{"compound": "CaZn2", "space_group": "Fd-3m, #227", "method": "hybrid DFT (HSE06)", "theoretical band gap [eV]": 0.0}
{"compound": "Zn4SSeTe2", "space_group": "I-42m, #121", "method": "Stillinger-Weber (force field)", "shear modulus (Hill average) [GPa]": 32.88, "Young's modulus (Hill average) [GPa]": 87.02, "elastic constant C11 [GPa]": 121.9, "elastic constant C12 [GPa]": 73.35, "elastic constant C13 [GPa]": 62.68, "elastic constant C33 [GPa]": 103.7}
{"compound": "Sr2CdBiSb", "space_group": "Cmc21, #36", "method": "DFT (r2SCAN)", "formation energy [eV per atom]": -1.0}
{"compound": "Cs2NaSbSe4", "space_group": "I-42m, #121", "method": "LDA+SOC", "volume [Å³ per atom]": 32}
{"compound": "4H-Ag", "space_group": "P63/mmc", "system": "+2.4% uniaxial strain along [11-20]", "method": "GFN1-xTB (tight binding)", "energy relative to the unstrained cell [meV/atom]": 1.672, "uniaxial stress, positive in tension [GPa]": 1.183}
{"compound": "Ag2WTe4", "space_group": "I-42m, #121", "method": "SCAN", "remark": "doubtful: it includes the strain energy of another functional's geometry", "formation energy [eV per atom]": 0.0}
{"compound": "MnPd2In", "space_group": "Fm-3m, #225", "system": "ε_biax = +1.5% in the (001) plane", "method": "MACE-MPA-0 (machine-learned potential)", "volume [Å³ per atom]": 17}
{"compound": "CoNi3V2Si6", "space_group": "Fmm2, #42", "method": "DFT (r2SCAN)", "mean distance from Ni to its 8 nearest neighbours [Å]": 2.343}